Simulation summary

1. ScZn2Sn [P4/mmm]: r2SCAN shear modulus 55.9 GPa, E-modulus 137 GPa, Poisson's ratio σ 0.22, ρ 6.70 g cm⁻³, bulk modulus of elasticity 82.4 GPa, universal anisotropy index A^U 0.04
2. Y4PdCu3 [Pmm2]: r2SCAN shear modulus 21.4 GPa, E-modulus 58.6 GPa, Poisson's ratio σ 0.37, ρ 6.22 g cm⁻³, bulk modulus of elasticity 74.5 GPa, universal anisotropy index A^U 0.75
3. La4Ti3O8S4 [C2]: r2SCAN shear modulus 51.6 GPa, E-modulus 131 GPa, Poisson's ratio σ 0.27, ρ 5.17 g cm⁻³, bulk modulus of elasticity 92.7 GPa, universal anisotropy index A^U 0.50
4. Zr2Ag3 [P4/nmm]: r2SCAN shear modulus 46.3 GPa, E-modulus 123 GPa, Poisson's ratio σ 0.33, ρ 8.69 g cm⁻³, bulk modulus of elasticity 119 GPa, universal anisotropy index A^U 1.9
5. Ta2Zn3Al [P63/mmc]: r2SCAN shear modulus 111 GPa, E-modulus 272 GPa, Poisson's ratio σ 0.23, ρ 11 g cm⁻³, bulk modulus of elasticity 169 GPa, universal anisotropy index A^U 0.03
6. ZrTa2Nb6 [C2/m]: r2SCAN shear modulus 35.9 GPa, E-modulus 100 GPa, Poisson's ratio σ 0.40, ρ 10.1 g cm⁻³, bulk modulus of elasticity 166 GPa, universal anisotropy index A^U 0.75
7. LaZn3Al [I4mm]: r2SCAN shear modulus 45.9 GPa, E-modulus 115 GPa, Poisson's ratio σ 0.25, ρ 6.09 g cm⁻³, bulk modulus of elasticity 76.0 GPa, universal anisotropy index A^U 0.34
8. VNi6Pt [P-6m2]: r2SCAN shear modulus 83.4 GPa, E-modulus 222 GPa, Poisson's ratio σ 0.33, ρ 10.9 g cm⁻³, bulk modulus of elasticity 215 GPa, universal anisotropy index A^U 0.27
9. ZrMn4Al [F-43m]: r2SCAN shear modulus 67.2 GPa, E-modulus 140 GPa, Poisson's ratio σ 0.04, ρ 6.30 g cm⁻³, bulk modulus of elasticity 51.0 GPa, universal anisotropy index A^U 0.20
10. MgRh2Te [P4/mmm]: r2SCAN shear modulus 51.0 GPa, E-modulus 137 GPa, Poisson's ratio σ 0.34, ρ 9.20 g cm⁻³, bulk modulus of elasticity 146 GPa, universal anisotropy index A^U 0.50
11. MnRhAs2 [P-3m1]: r2SCAN shear modulus 47.3 GPa, E-modulus 124 GPa, Poisson's ratio σ 0.31, ρ 7.49 g cm⁻³, bulk modulus of elasticity 108 GPa, universal anisotropy index A^U 0.38
12. Zn3Ga12Al [P-1]: r2SCAN shear modulus 20.6 GPa, E-modulus 55.9 GPa, Poisson's ratio σ 0.35, ρ 6.29 g cm⁻³, bulk modulus of elasticity 61.1 GPa, universal anisotropy index A^U 2.3